Crystal & Space group & Case & Theory & Remark & Result \\
\hline
Si0.5Ge0.5(100)-(2×1):H with one H per dimer atom & - & C atom (in C2H6Al; bonded to 3 H and Al; one of 2 alike) of the adsorbed product of the step Si-H* + AlMe3 → Si-AlMe2* + CH4, adsorbed at an areal density of 0.82/nm² & r2SCAN on r2SCAN+rVV10 geometries & one random arrangement of the alloy; the product may have lower forms & ground-state Bader charge of C -0.77 e; Bader charge on core-ionised C, counting the hole's positive charge -1.39 e; increase in the adsorbate's Bader electron population with the core hole (an overestimate of the charge transfer) 0.24 \\
hydroxylated m-HfO2(-111) (2.3 terminal OH and 2.3 μ-OH per nm²) & - & band of the bend of OH bonded to two Hf (the lower in wavenumber of 2 such; 2 modes per cell) at the reacting site before the step O-H* + MoOCl4 → O-MoOCl3* + HCl, in-plane cell area of 1.3 nm² & r2SCAN+rVV10 & not checked against measurements; other bonds also changed, which the equation doesn't show & IR intensity per cell from the dynamic dipole normal to the surface 58 km/mol \\
H_i near the amorphous-SiO2/β-Ga2O3(-201) heterointerface & - & 0.1 Å into the β-Ga2O3 from interface 2, bonded to 1 O at charge +1, bonded to 1 Ga at charge -1 & r²SCAN & one site in one model; shallow levels aren't counted & stable charge across the gap of β-Ga2O3 1 e \\
rhombohedral FOY & - & Gd replacing Y & DD-RSH-CAM & the carriers may be the host's own; a charge may not be stable; a further charge may be stable & lowest value of q among the stable charge states -2 e \\
substitutional Sb on the Ta site in amorphous Ta50N32O18 & - & site-averaged & RPBE on r2SCAN geometries & not checked against measurements; a learned potential made the glass & formation energy of the substitutional atom, bulk Sb and Ta references 2.83 eV \\
hydroxylated anatase TiO2(001), with 4.7 terminal OH per nm² & - & surface O atom (bonded to H and Ti, and to Ti of the adsorbate; donating an H bond to O; 0.1 Å above the adsorbate-free surface's top heavy atom) beside reacted Ti(NMe2)4 (turned into C8H25N4Ti (with H from the slab, on O)), coverage 0.78 per nm² & r2SCAN ΔSCF on r2SCAN+rVV10 geometries & its lab check passed, but had no case like this; the real surface's full reconstruction is left out; other products may be lower & BE(O 1s) relative to E_vac of the surface prior to adsorption (single-line experimental calibration) 536.31 eV; O 1s CLS relative to the substrate component 0.66 eV; O 1s BE shift from the substrate line (initial-state part only) -0.02 eV; core-hole screening contribution to the O 1s BE shift relative to the substrate signal 0.68 eV \\
the reaction CH3C(CH3)NH* → CH3C(CH3)N* + H* on Al-terminated NiAl(100) & - & - & RPBE//rev-vdW-DF2 & - & energy barrier for the surface reaction from the adsorbed initial state 1.30 eV; TS energy vs. gas-phase reactant -0.14 eV \\
InP & - & Ti in an interstitial position, at the lowest point of the migration energy curve & r²SCAN & this method missed its lab check & V_rel (q = +4, EF = VBM) 30.4 Å3; ΔV_rel (q = +4, EF = EC) 85.1 Å3 \\
bare MgO(100) & - & ordered monolayer of the phosphonic acid C10H6F17O3P (R-PO(OH)2 → RPO3H* + H*, R = 1H,1H,2H,2H-perfluorodecyl, H* on a surface anion), 3.79 molecules per nm², 2 per cell & optB88-vdW on rev-vdW-DF2 geometries & this kind of calculation missed its lab check; such changes were mostly too negative; protons moved, so the layer isn't quite the equation's product; the molecules pull a cation off the surface, and may etch it & vacuum level shift ΔE_vac on coating, excluding band bending 1.61 eV \\
bare (0001)-oriented cobalt surface & - & C atom (bonded to 3 H and N; one of 6 alike) of intact adsorbed SiH(NMe2)3, adsorbed at an areal density of 1.19/nm² & r2SCAN ΔSCF on r2SCAN+rVV10 geometries & not checked against measurements; at best metastable, as a reacted form is lower; the hole is probably overscreened in this small cell & ΔBE(C 1s) vs. C bonded to 3 H and N in SiH(NMe2)3(g) (adsorbate-free surface work function added) -0.14 eV; final-state (screening) part of the C 1s shift (relative to C bonded to 3 H and N in gaseous SiH(NMe2)3, after adding the adsorbate-free surface's work function) -1.65 eV \\
PH3(ads) → PH2(ads) + H(ads) on tetragonal MoSi2(110) (Mo/Si termination) & - & - & RPBE//rev-vdW-DF2 & not checked against measurements & surface reaction energy ΔE, each adsorbate in its own cell 0.24 eV \\
amorphous In-Ga-Zn oxide (In:Ga:Zn = 3:2:1) & - & Ga atom (bonded to 5 O; 3.81 Å from the defect) at an O vacancy holding two H (charge 0; as two H on metals; the missing O was bonded to 2 In and 1 Ga; nearest metals Ga at 2.0 Å, In at 2.0 Å, In at 2.2 Å, Ga at 3.2 Å and Ga at 3.4 Å) & r²SCAN & not checked against measurements; a learned potential made the glass; with the core hole its sign may differ & Ga 1s binding energy shift in the initial-state approximation, relative to the Ga mean in the pristine film -0.12 eV; Ga 1s binding energy shift in the initial-state approximation, relative to the same atom without the defect 0.00 eV \\
θ-Al2O3 & C2/m & vacancy of Al, on the Al site with 4 O neighbours at a mean 1.77 Å, net spin 2 μB at charge +1 and 3 μB at charge 0 & HISS & the spin is unsure; from an extrapolated curve; such values missed their lab check & Franck–Condon energy EFC in final charge state 0, from the ground-state geometry of initial charge state +1 7.13 eV \\
amorphous In-Ga-Zn-O (In:Ga:Zn = 3:1:1) & - & O atom (bonded to 3 In and 1 Ga; 3.11 Å from the defect) at an O vacancy holding two H (charge +2; as one H on metal and a hydroxyl; the missing O was bonded to 4 In; nearest metals In at 2.1 Å, In at 2.5 Å, In at 2.6 Å, In at 3.1 Å and In at 3.7 Å) & r²SCAN & such values missed their lab check; a learned potential made the glass & NQCC C_Q for ¹⁷O -2.26 MHz; ηQ 0.35 \\
Ti-O bond scission by aqueous HF2⁻ in Ti(OSiH3)2(OH)-OSiH3 (a model cluster for Ti silicate) & - & 3 extra explicit H2O, [etchant] = 1 M, incoming ligand coordinates to the metal first & LC-ωPBE-D3(BJ)/SMD//B3LYP-D4 & this method missed its lab check; includes the metal's uptake of water; the metal may hold too few waters; forms with a further bridge, which can be much lower, were left out & relative Gibbs energy of the pre-reactive complex (25 °C, separated reactants as zero) 20.1 kJ mol⁻¹; Gibbs free energy difference ΔG at 25 °C of transition state 1 (Ti-F formation accompanied by H transfer) with respect to the sum of the isolated reactants 32.1 kJ mol⁻¹; free-energy difference at 25 °C (first intermediate, with the bond intact and a non-water entering group attached to the metal, minus separated reactants) -15.0 kJ mol⁻¹; free energy of the second transition state (formation of the Ti–F bond) relative to the isolated reactants at 25 °C 17.3 kJ mol⁻¹; Gibbs energy of the 2nd intermediate with respect to the infinitely separated reactants at 25 °C (bond retained, new group other than water coordinated to the metal) -36.4 kJ mol⁻¹; Gibbs free energy change at 25 °C from the isolated reactants to the third transition state (transfer of hydrogen) 1.8 kJ mol⁻¹ \\
amorphous In-Ga-Zn oxide (In:Ga:Zn = 2:1:3) & - & O atom (neighbours Zn at 1.94 Å (which has 4 O), Zn at 2.00 Å (5 O), Zn at 2.04 Å (4 O), Zn at 2.17 Å (5 O)), defect-free, quenched sample 7, 1 eV broadening, energy scale calibrated to ZnO's measured peak & r2SCAN with a full core hole & not checked against measurements; a learned potential made the glass & O K-edge XAS peak cross-section (1st of 4 peaks) 1.15 Mb; cross section at the 2nd of 4 maxima in the O K-edge NEXAFS 0.69 Mb; σ_abs at the 3rd of 4 O K-edge peaks 0.45 Mb; O K-edge absorption cross section at the 4th of 4 peaks 0.42 Mb \\
Sn-O bond breaking by HF(aq) plus H3O⁺(aq) in SnO2 modeled as a SnF3-OSn(OH)3 cluster & - & microsolvated by 3 additional H2O, c(preassociated etchant) = 1 mol/L, entering ligand first adds to the metal center & ωB97M-V/SMD//B3LYP-D4 & this method missed its lab check; includes the metal's uptake of water; the metal may hold too few waters; forms with a further bridge, which can be much lower, were left out & electronic energy of the pre-reaction complex with respect to the separated reactants -261.7 kJ mol⁻¹; electronic energy of the first transition structure (Sn–F formation accompanied by H transfer) measured from the reactants at infinite separation -204.2 kJ mol⁻¹; ΔE_elec (separated reactants → INT, bond intact, new metal-bound group other than H2O) -295.9 kJ mol⁻¹; ΔE(TS2, Sn–O cleavage) relative to separated reactants -226.7 kJ mol⁻¹ \\
2H-WSe2 & P63/mmc & O on Se's site next to P on Se's site, 2H polytype, at the measured lattice, charge -1, C3v symmetry, local vibrational mode: the 3rd highest of 5 & PBEsol & - & harmonic vibrational wavenumber 388 1/cm \\
GaN(0001) carrying 3 Cl per 4 outermost Ga & - & one impact of a neutral 25 eV Xe atom, normal impact, in-plane distance from the aim point 1.42 Å for Cl (height 1.8 Å) and 0.16 Å for Ga (depth 0.1 Å), sample at 0 K, depths referenced to the topmost host atom, negative outward & r2SCAN molecular dynamics & one trajectory, not a mean & depth of the projectile at t = 1.3 fs -5.67 angstrom; depth of the projectile at t = 11.6 fs -5.05 angstrom; depth of the projectile at t = 22.3 fs -4.40 angstrom; depth of the projectile at t = 33.1 fs -3.77 angstrom; depth of the projectile at t = 46.7 fs -3.05 angstrom; depth of the projectile at t = 62.3 fs -2.36 angstrom \\
amorphous Ga2O3 & - & O atom (of a hydroxyl; neighbours Ga at 1.92 Å (which has 3 O), Ga at 1.96 Å (5 O); H at 0.978 Å; 0.98 Å from the defect) at interstitial H (charge -1; as a hydroxyl; nearest metals Ga at 2.5 Å, Ga at 2.5 Å, Ga at 2.8 Å, Ga at 2.9 Å and Ga at 3.1 Å) & LAK ΔSCF on r2SCAN geometries & a learned potential made the glass; metals trap two of the electrons; without the cell's charged background, about 0.2 eV higher per unit of positive charge & XPS chemical shift ΔEb of the O 1s level relative to its mean in the defect-free film 0.41 eV \\
Mo_6 adsorbed on pristine β-Si3N4(0001) & - & most stable configuration found, no reaction with the surface & r2SCAN+rVV10 & this method missed its lab check; the intact adatom is only metastable; the surface is metastable, as it has a lower form; the flat form isn't level & per-atom dissociation energy of the supported cluster into isolated adatoms -0.20 eV \\
amorphous In-Ga-Zn oxide (In:Ga:Zn = 4:1:1) & - & O atom (of a hydroxyl; neighbours Zn at 2.10 Å (which has 4 O), In at 2.25 Å (5 O), In at 2.28 Å (6 O); H at 0.973 Å; 0.97 Å from the defect) at interstitial H (charge -1; as a hydroxyl; nearest metals Zn at 2.3 Å, In at 2.6 Å, In at 2.6 Å, Zn at 2.9 Å and In at 3.0 Å) & r²SCAN & not checked against measurements; a learned potential made the glass; it may ionize in a larger cell; metals trap two of the electrons, and in HSE06 such forms are almost never as stable as charge +1; without the cell's charged background, about 0.2 eV higher per unit of positive charge; with the core hole its sign may differ & O 1s binding energy shift in the initial-state approximation, relative to the O mean in the pristine film 0.94 eV; O 1s binding energy shift in the initial-state approximation, relative to the same atom without the defect 0.53 eV \\
4H-CSi & No. 186 & vanadium replacing Si, 4H polytype, charge -1, spin 1, on the quasi-cubic site of Si, about C3v symmetry, nucleus: Si with 4 C at 1.84 to 1.90 Å, 3.09 Å from the atom with the most spin, mean of 6 alike & HSE06 & - & atomic spin population (Voronoi partitioning) 0.009 electrons; s contribution to the site's PAW-sphere spin magnetisation 0.003 electrons; l = 1 component of the spin population in the atom's PAW sphere 0.005 electrons \\
hydrogen at a Σ13 (510)[001] symmetrical tilt grain boundary in body-centered cubic tungsten & - & interstitial dopant, areal concentration 1.3×10¹⁸ m⁻² & r2SCAN + Landauer transport & this method missed its lab check on pure metals' clean boundaries; may not be converged & excess specific resistance relative to the clean boundary -0.048 fΩ m²; ASR (area-specific resistance) 0.740 fΩ m²; R̄ 39.4 %; ballistic Landauer conductance per unit area 0.5329 ×10¹⁵ S/m² \\
elementary step IrCl(CO)3* + Zn* ⟶ Ir(CO)3* + ZnCl* on Zn-precovered Ir(111) at 15.5 Zn per nm² & - & in-plane cell area 1.03 nm² & r2SCAN+rVV10//rev-vdW-DF2 & the same calculation in rev-vdW-DF2 missed its lab check on clean surfaces' barriers; it may split as it lands; the barrier may be too low, as DFT didn't follow the whole path; DFT didn't follow the whole path & reaction barrier referenced to the separately adsorbed reactants 0.25 eV \\
Aurivillius-phase Bi2O9SrTa2 & No. 36 & Cu replacing Bi & r2SCAN with HSE06 band edges & less sure for a partly filled d or f shell; the host's gap is unsure; this method missed its lab check & trap level Et − Ev (+3/0) 0.89 eV; trap depth Ec − Et (+3/0) 2.88 eV; trap level Et − Ev (0/-1) 1.60 eV; trap depth Ec − Et (0/-1) 2.16 eV; trap level Et − Ev (-1/-2) 3.27 eV; trap depth Ec − Et (-1/-2) 0.50 eV \\
oxygen vacancy near the a-HfO2/a-Al2O3 interface & - & a-Al2O3 side, 3.0 Å from interface 1, site with 3 Al nearest neighbors & HSE06 & one site in one model; not converged with the cell's size; a lower structure may be missing; this method missed its lab check & defect effective U parameter centered on charge state +1 -0.83 eV \\
reaction Ru(dmbd)(CO)3* → Ru(dmbd)(CO)2* + CO* on Al-terminated RuAl(100) precovered with 22.3 Ru per nm² & - & 1.61 nm² cell, dmbd: 2,3-dimethylbutadiene & optB88-vdW//rev-vdW-DF2 & the same calculation in rev-vdW-DF2 missed its lab check on clean surfaces' barriers; the search may have missed a lower arrangement of the layer & TS energy vs. gas-phase reactant -5.09 eV \\
AsGa & - & As-on-Ga antisite defect adjacent to O replacing As, charge -1, atom: As with 3 As at 2.50 to 3.03 Å, 1 Ga at 2.67 Å and 1 O at 2.75 Å, part of the defect & r2SCAN ΔSCF & such values missed their lab check; one k-point can split like atoms by about 0.3 eV & ΔEB(As 3d) relative to the perfect crystal 0.13 eV; initial-state As 3d binding-energy shift with respect to the pristine crystal 0.32 eV; ΔEB(As 3d) due to final-state effects (vs. the pristine host) -0.19 eV \\
gaseous AsHPh & - & name: hydrido(phenyl)arsenic & binary-encounter-Bethe (BEB) theory on G0W0 levels//ωB97X-D3(BJ) & not checked against measurements & σ_ion (total, electron impact, 50 eV) 18.1 Å²; σ_ion (total, electron impact, 70 eV) 18.6 Å²; σ_ion (total, electron impact, 100 eV) 17.7 Å²; σ_ion (total, electron impact, 200 eV) 13.6 Å²; σ_ion (total, electron impact, 500 eV) 7.81 Å²; σ_ion (total, electron impact, 1000 eV) 4.69 Å² \\
SiO2(101) (α-cristobalite) with a surface Cl density of 4.9 nm⁻² & - & one impact of a neutral 25 eV Ar atom, normal impact, in-plane distance from the aim point 1.52 Å for Cl (height 1.5 Å) and 1.48 Å for Si (depth 0.5 Å), sample at 0 K, depths referenced to the topmost host atom, negative outward & r2SCAN molecular dynamics & one trajectory, not a mean & substrate kinetic energy Ek at 34 fs 6.33 eV; substrate kinetic energy Ek at 42 fs 8.19 eV; substrate kinetic energy Ek at 58.5 fs 7.21 eV; substrate kinetic energy Ek at 83.8 fs 7.50 eV; substrate kinetic energy Ek at 115.4 fs 7.28 eV; substrate kinetic energy Ek at 198.5 fs 9.08 eV \\
a Ge dangling bond (backed by two Si and one Ge) near the interface of SiO2 on relaxed Si0.5Ge0.5(001) & - & 1.4 Å into the Si0.5Ge0.5 from interface 1, total charge +1, reaction: Ge-H → bare Ge + H in a nearby bond & HSE06 & one path at one site in one model; this method missed its lab check & energy of the transition state relative to the final state 0.50 eV \\